DFT results

Q: What does r2SCAN meta-GGA give for a (100)-oriented film of VRh<sub>8</sub> (thickness ≈ 8 Å, indexed as {110} in the underlying cubic cell, Co substituted for the outermost Rh) (remark: doubtful)?
A: The electronic density of states near the Fermi level (within about 0.2 eV) is 0.994 states/eV per atom, the spin polarization near E<sub>F</sub> is -32.21 % and the largest local spin magnetic moment μ<sub>spin</sub> is 2.186 Bohr magnetons.

Q: What does r2SCAN meta-GGA give for the (110) surface of HfZr2TiN4 (P4mm) (11.2 Å film)?
A: The electronic density of states near the Fermi level (within about 0.2 eV) is 0.380 states/eV per atom.